Simulation summary

With GGA-PBEsol, we obtain for the Ca6Ba(10-10) surface [R-3] (4.7 Å thick) a density of states within about 0.2 eV of the Fermi energy of 1.930 states/eV per atom.
Calculations on the Ga2Ni4La3(010) surface [C2/m] (6.3 Å thick) with GGA-PBEsol yield a density of states within about 0.2 eV of the Fermi energy of 0.929 states/eV per atom.
With HSE, we obtain for the TiGe(001) surface [Cmcm] (16.5 Å thick) a density of states within about 0.2 eV of the Fermi energy of 0.342 states/eV per atom.
Calculations on the PtRh3(100) surface [I4/mmm] (7.6 Å thick) with HISS yield a density of states within about 0.2 eV of the Fermi energy of 1.101 states/eV per atom.
Calculations on the Mg2Ba3(101) surface [P4/mmm] (8.4 Å thick) with HSE yield a density of states within about 0.2 eV of the Fermi energy of 1.077 states/eV per atom.
Calculations on the InPdRhY(110) surface [F-43m] (4.7 Å thick) with HISS yield a density of states within about 0.2 eV of the Fermi energy of 0.405 states/eV per atom.
With LDA, we obtain for Al4PtGe [P4/mmm] a density of states within about 0.2 eV of the Fermi energy of 0.243 states/eV per atom.
Calculations on Ag5La4Sr [P4/mmm] with HISS yield a density of states within about 0.2 eV of the Fermi energy of 0.615 states/eV per atom.
With mBEEF, we obtain for the (10-10) surface of Mg4Rh2Ag3 [P-3m1] (7.7 Å film) a density of states within about 0.2 eV of the Fermi energy of 0.421 states/eV per atom.
Calculations on AlCo2Si [P4/mmm] with HSE yield a density of states within about 0.2 eV of the Fermi energy of 0.221 states/eV per atom and an avg. Fermi velocity vF of 7.433 10⁵ m/s.
With GGA-PBEsol, we obtain for the Ni2CoTiSi2(100) surface [P21/m] (11.4 Å thick) a density of states within about 0.2 eV of the Fermi energy of 0.786 states/eV per atom.
Calculations on the Al3PdCo2Zr3(10-10) surface [P-62m] (12.0 Å thick) with GGA-PBEsol yield a density of states within about 0.2 eV of the Fermi energy of 0.794 states/eV per atom.
Calculations on the (101) surface of Co5BSi2 [I4/mcm] (3.8 Å film) with GGA-PBEsol yield a density of states within about 0.2 eV of the Fermi energy of 1.045 states/eV per atom, a spin polarisation in the vicinity of the Fermi level of -47.80 % and a largest local magnetic moment (spin contribution) of 1.280 μ_B.
Calculations on a slab cut parallel to the (010) plane of CdTlSb (~10 Å thick, outermost Tl replaced by Hg) with optPBE-vdW yield a density of states within about 0.2 eV of the Fermi energy of 0.437 states/eV per atom.
Calculations on the (110) surface of SrY4Se5 [C2/m] (7.7 Å film) with GGA-PBEsol yield a density of states within about 0.2 eV of the Fermi energy of 0.646 states/eV per atom.
With MS-PBEl, we obtain for the PdPt2Ge4(11-20) surface [R-3m] (9.9 Å thick) a density of states within about 0.2 eV of the Fermi energy of 0.402 states/eV per atom.
With HSE, we obtain for the InNi3Mg2(11-20) surface [P63/mmc] (7.6 Å thick) a density of states within about 0.2 eV of the Fermi energy of 0.341 states/eV per atom.
With GGA-PBEsol, we obtain for the ZnPt7Si2(100) surface [I4/mmm] (5.9 Å thick) a density of states within about 0.2 eV of the Fermi energy of 0.604 states/eV per atom.
With HSE, we obtain for the Ga2AuMgBa(010) surface [Imm2] (11.4 Å thick) a density of states within about 0.2 eV of the Fermi energy of 0.510 states/eV per atom.
Calculations on the Pd3Pt(11-20) surface [P-6m2] (8.2 Å thick) with r²SCAN (remark: doubtful) yield a density of states within about 0.2 eV of the Fermi energy of 2.047 states/eV per atom.
Calculations on a slab cut parallel to the (100) plane of Au5Pd4 (thickness ≈ 8 Å, indexed as {110} in the underlying cubic cell, Ag substituted for the outermost Au) with GGA-PBEsol yield a density of states within about 0.2 eV of the Fermi energy of 0.883 states/eV per atom.
With r²SCAN, we obtain for the Pd2RhY3Mg3(10-10) surface [P-62m] (12.6 Å thick) a density of states within about 0.2 eV of the Fermi energy of 0.687 states/eV per atom.
Calculations on a sheet of NiTe [R3m] (1 layer) with HSE12s+SOC yield a density of states within about 0.2 eV of the Fermi energy of 0.677 states/eV per atom.
With GGA-PBEsol, we obtain for the Au2MnMg(110) surface [Fm-3m] (9.0 Å thick) (remark: doubtful) a density of states within about 0.2 eV of the Fermi energy of 0.496 states/eV per atom.
Calculations on the AlCuCoTa(110) surface [P4mm] (8.0 Å thick) with HSE yield a density of states within about 0.2 eV of the Fermi energy of 0.430 states/eV per atom.
Calculations on the AuCaSb(10-10) surface [P63mc] (16.1 Å thick) with GGA-PBEsol yield a density of states within about 0.2 eV of the Fermi energy of 0.165 states/eV per atom.
With HSE, we obtain for the (001) surface of LaCo4B4 [P42/n] (5.6 Å film) a density of states within about 0.2 eV of the Fermi energy of 0.388 states/eV per atom.
With r2SCAN+SOC, we obtain for TaZrHf2Si2 [Fmm2] a density of states within about 0.2 eV of the Fermi energy of 0.400 states/eV per atom.
With GGA-PBEsol, we obtain for the Ni6PdCo3(010) surface [P21/m] (7.0 Å thick) a density of states within about 0.2 eV of the Fermi energy of 1.312 states/eV per atom, a spin polarisation in the vicinity of the Fermi level of -80.43 % and a largest local magnetic moment (spin contribution) of 1.941 μ_B.
Calculations on the Nb2Y2C3(110) surface [C2/m] (9.7 Å thick) with HSE yield a density of states within about 0.2 eV of the Fermi energy of 0.332 states/eV per atom.
With optB88-vdW, we obtain for the PdCaAs2(001) surface [Cmcm] (6.9 Å thick) a density of states within about 0.2 eV of the Fermi energy of 0.528 states/eV per atom.
With TASK, we obtain for the Ir2Ba(001) surface [P4332] (10.0 Å thick) a density of states within about 0.2 eV of the Fermi energy of 0.549 states/eV per atom.